Computed values

1. intermetallic Cr4Ga (No. 87): PET-OMat-S (machine-learned potential) volume 12.0 Å³ per atom
2. intermetallic Ni3AgIn4 (No. 123), P4/mmm order with 50% unlike pairs: AM05 volume 16.2 Å³ per atom